First-principles data

| Crystal | Case | Method | new F–W bond length in the product [Å] | new S–O bond length in the product [Å] |
|---|---|---|---|---|
| pristine monoclinic WO3(001) | ligand transfer O* + SF4 → O-SF3* + F*, which hands F to a top W atom (originally bonded to 5 O), surface unit cell of 1.08 nm² | r²SCAN+rVV10 | 1.93 | 1.83 |